Calculated properties

r2SCAN predicts that GeSn7 (space group #215) (uniaxial [110] strain of +1.6%) has a density ρ of 5.525 g/cm³, an average nearest-neighbor distance ⟨dNN⟩ of 2.756 angstrom, a smallest first-neighbour distance of germanium of 2.705 angstrom, a first-shell Ge bond distance (max.) of 2.718 angstrom and a mean strain normal to the load axis of -0.394 %. In the lab, BeTe (F-43m) shows a bulk modulus of 66.8 GPa. PBE predicts that BeTe (space group #225) has a bulk modulus B of 75 GPa. PBEsol gives Ti2PtAu (space group #123) a mean atomic volume of 15.7 Å³ per atom. PBEsol gives BaSrTi2O6 (space group #160) a conduction-band effective mass of 0.76 m₀.